Computed values

r2SCAN predicts that monoclinic WMoPt3 in C2/m, monoclinic has a volume-normalised absorption cross-section of a small spherical particle in water over 400–700 nm of 9.1 μm²/μm³ and a volume-normalised absorption cross-section of a small spherical particle in water over 700–1350 nm of 3.0 μm²/μm³. r2SCAN gives orthorhombic YRuAl4 in Pmma, orthorhombic a volume-normalised absorption cross-section of a small spherical particle in water over 400–700 nm of 14 μm²/μm³ and a volume-normalised absorption cross-section of a small spherical particle in water over 700–1350 nm of 4.5 μm²/μm³.